Calculated properties

formula & symmetry & system & functional & result \\
\hline
fluorite-type NiSi$_2$ & - & - & PET-MAD-S 1.6 (machine-learned potential) & bulk modulus 167 GPa \\
Al3InN4 & P63mc & +2% biaxial strain in the (0001) plane & GGA-PBEsol & calculated smallest direct gap 2.409 eV \\